formula & symmetry & system & method & result \\
\hline
MoCo$_{2}$B$_{3}$ & No. 26 & - & GGA-PBE & net magnetization 0.17 μB per atom \\
Zr2Ti3N5 & R-3m & +1% biaxial strain in the (0001) plane, other dimensions held & PW91 & electronic density of states near the Fermi level (within about 0.2 eV) 0.419 states/eV per atom \\